Mo2S2SeTe (P3m1) (+2% uniaxial strain along [11-20]) was studied in PET-MAD-S 1.6+D3(BJ) (machine-learned potential), where its elastic strain energy equals 4.211 meV atom⁻¹ and its σ_uniaxial (tensile > 0) equals 3.333 GPa.
ordered HfSi₀.₅Ge₀.₅ (C2/m) (in the Ti₂SiGe lattice) was studied in optB88-vdW, where its average DOS within approximately ±0.2 eV of the Fermi level equals 0.293 states/eV per atom and its ⟨vF⟩ equals 6.005 10⁵ m/s.
ordered Sc₀.₆Al₀.₄N (Immm) (+4.5% [100]/[001] shear strain) was studied in LDA, where its calculated energy gap equals 0.38 eV.
SrAu₂ (P6/mmm) ((0001) biaxial strain, ε = -1%) was studied in PBE, where its lowest optical-branch frequency at the BZ center (negative for an imaginary mode) equals 44.81 1/cm.
LaPbAlNbO₆ (P4₂/mmc) was studied in MACE-MPA-0 (machine-learned potential), where its transverse wave speed cT in a polycrystalline solid equals 2.996 km s⁻¹ and its Debye temperature from elastic constants equals 431.3 K.
BaPbCuO3 (Imm2) (at 2.5 GPa) was studied in PBEsol, where its lattice parameter a equals 3.579 angstrom, its length of lattice vector b equals 4.022 angstrom, its c lattice constant equals 12.96 angstrom, its calculated density equals 8.117 g/cm3 and its mean nearest-neighbor separation equals 2.131 angstrom.
Within PBE, ferroelectric LiTaO₃ (R3c) (+1.5% uniaxial deformation along [112̄0]) is found to have a calculated minimum direct energy gap of 3.764 eV. When unstrained LiTaO3 (R3c) is measured, the smallest direct gap is 4.9 eV (298 K).
ordered GaP₀.₅As₀.₂₅Sb₀.₂₅ (R3m) was studied in PBE, where its enthalpy of formation equals -0.28 eV atom⁻¹.